At the HSE06 level, the Ag_Te^{0} defect (4-fold site) in V4AgTe8 (space group I-4m2) (26 atoms/cell) shows a DOS within ~0.4 eV of EF of 0.263 states/eV per atom, a spin polarization around the Fermi energy of 4.72 %, a net magnetic moment of the simulation cell (spin only) of 14.41 Bohr magnetons and a largest atomic spin magnetic moment of 2.153 Bohr magnetons. At the BLYP level, a neutral F interstitial in CsGeO6I (space group P312) (27-atom cell, from the pure elements) (remark: doubtful: it includes the strain energy of another functional's geometry) shows a formation enthalpy of 0.2 eV. At the HSE06 level, GaAl2As3 (space group Cmc21) shows a heat of formation of -0.6 eV/atom. According to mBEEF, PtZn4Co4 (space group Cm) has a magnetic moment of 0.7 μB/atom.